Q: What does PBEsol give for LiPtCu2 (P4/mmm)?
A: The average volume per atom is 12.2 Å³/atom.